Calculated properties

| crystal | symmetry | case | functional | remark | result |
|---|---|---|---|---|---|
| MoO2 | #227 | - | r²SCAN+D3(BJ) | - | density of electronic states g(E) within roughly 0.4 eV on either side of the Fermi level 0.623 states/eV per atom |
| Fe5CoNi2B8 | #6 | -1% uniaxial deformation along [100] | PBEsol | - | density of electronic states g(E) within roughly 0.4 eV on either side of the Fermi level 0.624 states/eV per atom; electron spin polarization in an energy window around E_F -48.44 %; largest single-site spin moment (m_max) 0.955 μB; elastic strain energy 0.432 meV/atom; axial stress under uniaxial loading (tensile positive) -1.618 GPa |
| ordered Si3.5Ge1.5C2 | #160 | - | PBE+D2 | - | density of electronic states g(E) within roughly 0.4 eV on either side of the Fermi level 0.252 states/eV per atom |
| GaB5N5P | #156 | - | GFN1-xTB (tight binding) | - | density of electronic states g(E) within roughly 0.4 eV on either side of the Fermi level 0.392 states/eV per atom |
| Ge3Ta5C5Sn3 | #156 | - | rev-vdW-DF2 | - | density of electronic states g(E) within roughly 0.4 eV on either side of the Fermi level 0.537 states/eV per atom |
| MoCoAl10 | R-3 | +0.8% biaxial strain in the (0001) plane | WC | - | density of electronic states g(E) within roughly 0.4 eV on either side of the Fermi level 0.475 states/eV per atom |
| Sn5CdO6 | #6 | - | LDA | - | density of electronic states g(E) within roughly 0.4 eV on either side of the Fermi level 0.107 states/eV per atom |
| orthorhombic PdS2 | - | - | SCAN | doubtful | density of electronic states g(E) within roughly 0.4 eV on either side of the Fermi level 0.111 states/eV per atom |
| Hf2ZrTaSe8 | #10 | +0.5% uniaxial deformation along [010] | r²SCAN+D3(BJ) | doubtful | density of electronic states g(E) within roughly 0.4 eV on either side of the Fermi level 0.243 states/eV per atom |
| Sr2Cu3O4Br2 | #139 | +1% uniaxial deformation along [001] | PBEsol | doubtful | density of electronic states g(E) within roughly 0.4 eV on either side of the Fermi level 0.249 states/eV per atom |
| Mo3ZrNb2N6 | P3m1 | - | PBE | - | density of electronic states g(E) within roughly 0.4 eV on either side of the Fermi level 0.565 states/eV per atom |
| ordered SnS1.25Se0.25Te0.5 | #8 | +4.5% biaxial strain in (010), no Poisson relaxation | r2SCAN | doubtful: the average over energy may be far from the value at the Fermi level itself, and can even change the other way | density of electronic states g(E) within roughly 0.4 eV on either side of the Fermi level 0.148 states/eV per atom |
| ordered SnS0.5Se1.5 | #187 | same cell size and shape as W2SSe3 | LDA | - | density of electronic states g(E) within roughly 0.4 eV on either side of the Fermi level 0.586 states/eV per atom |
| TaNbC2 | P-3m1 | - | WC | - | density of electronic states g(E) within roughly 0.4 eV on either side of the Fermi level 0.331 states/eV per atom |
| Co2Ni3Si10 | I4/mmm | -4.5% biaxial strain in the (001) plane, other dimensions held | r2SCAN | - | density of electronic states g(E) within roughly 0.4 eV on either side of the Fermi level 0.139 states/eV per atom; elastic strain energy 74.70 meV/atom; direction-averaged in-plane stress σ_ip (positive for tension) -23.51 GPa |
| In2AuSb3 | #9 | - | PBEsol | - | density of electronic states g(E) within roughly 0.4 eV on either side of the Fermi level 0.489 states/eV per atom; energy per atom referenced to the Imm2 atomic arrangement 0.458 meV/atom |
| Hg4TeO7 | #216 | - | PBE+rVV10L | - | density of electronic states g(E) within roughly 0.4 eV on either side of the Fermi level 0.275 states/eV per atom |
| TiCo6Ge6 | #191 | -1% equibiaxial strain in (11-20) | TPSS | - | density of electronic states g(E) within roughly 0.4 eV on either side of the Fermi level 0.700 states/eV per atom |
| ordered Pd2Ge0.5Si0.5 | #174 | -1% equibiaxial strain in (0001) | PBEsol | - | density of electronic states g(E) within roughly 0.4 eV on either side of the Fermi level 0.213 states/eV per atom; elastic strain energy 1.269 meV/atom; direction-averaged in-plane stress σ_ip (positive for tension) -1.310 GPa |
| Ti4C3Si | P63/mmc | - | r²SCAN+SOC | doubtful | density of electronic states g(E) within roughly 0.4 eV on either side of the Fermi level 0.244 states/eV per atom |
| PdNi | #74 | - | PBE | - | density of electronic states g(E) within roughly 0.4 eV on either side of the Fermi level 1.453 states/eV per atom; electron spin polarization in an energy window around E_F -63.47 %; largest single-site spin moment (m_max) 0.838 μB |
| CoNi3Si8 | #12 | +1.5% equibiaxial strain in (010) | revPBE | - | density of electronic states g(E) within roughly 0.4 eV on either side of the Fermi level 0.227 states/eV per atom |
| HfVO4 | #14 | - | PBE | - | density of electronic states g(E) within roughly 0.4 eV on either side of the Fermi level 0.413 states/eV per atom; largest single-site spin moment (m_max) 0.996 μB |
| ZrTaWC3 | #164 | uniaxial strain ∥ [1-100]: -2.4%, transverse dimensions constant | rSCAN | - | density of electronic states g(E) within roughly 0.4 eV on either side of the Fermi level 0.299 states/eV per atom |